First-principles data

Crystal	Symmetry	System	Theory	Remark	Result
TiPd2Zn3	P4mm	Li substituting for Zn (next to 5 Pd, 1 Ti and 8 Zn), 1 in 12	PBEsol+DMFT	-	largest lasting moment of a d shell in the paramagnet 0.534 μB; largest instantaneous moment of a d shell 1.768 μB
FeGe2	I4/mcm	Na substituting for Ge, 1 in 16	HSE06	doubtful: it includes the strain energy of another functional's geometry	substitution energy 0.80 eV
SrCa5Zn4	P4/mmm	(101) surface, 10.8 Å film	PET-OMat-S (machine-learned potential)	-	surface energy 0.58 J/m²
LaRhGe	I41md	(110) surface, 4.6 Å film	HISS+SOC	-	density of states within about 0.2 eV of the Fermi level 0.628 states/eV per atom
ZrPd₆Zn	P4/mmm	-	HSE06	-	density of states within about 0.4 eV of the Fermi level 0.379 states/eV per atom
SiC	-	P substitutional on Si in a sheet, 6.25% P	HSE06	-	height between the outermost atoms 0.000 Å; mean distance from the doped site to its 3 nearest neighbours 1.731 Å; change in area per atom -0.390 %
Pd₁₃Sn₂	P-1	(100) face, 9.0 Å film	HSEsol	-	work function 4.92 eV
TiS	P-6m2	W substituting for Ti, 1 in 18	SOGGA	doubtful: it includes the strain energy of another functional's geometry	substitution energy 2.71 eV
TiSn₃S₇Se	R3m	I substitutional on S (site 3 of 3), 1 in 14	LDA	-	substitution energy -0.30 eV
NbVMo3	Cmcm	-	PBEsol	-	formation energy -0.10 eV per atom
Ta₂NbRu	Fm-3m	-	HSE06	-	density of states within about 0.4 eV of the Fermi level 0.585 states/eV per atom
RhAl₈	I4/mmm	(100) face, 12.6 Å film	PBEsol	-	surface energy 1.20 J/m²
ordered Zr₂Ta₀.₅Nb₀.₅Si₂	P4/m	-	PBEsol	-	density of states within about 0.4 eV of the Fermi level 0.475 states/eV per atom; shear modulus (Hill average) 112.8 GPa; Young's modulus (Hill average) 275.8 GPa; highest zone-centre vibration of the computed cell 440.8 cm⁻¹; energy of mixing from Zr2TaSi2 and Zr2NbSi2 in the P4/mbm structure -0.291 meV/atom; Poisson's ratio (Hill average) 0.222
monazite-type LaAsO4	P21/c	Ge substituting for As, 1 in 4	r2SCAN	-	net spin moment of the cell 1 μB; largest spin moment on one atom 0.614 μB
LiAlP₂S₆	-	Te substitutional on P in a sheet, 1 in 8	MS0	doubtful: it includes the strain energy of another functional's geometry	substitution energy 3.28 eV
CaY3In8	R3m	-	MACE-MPA-0 (machine-learned potential)	-	volume 25.8 Å³ per atom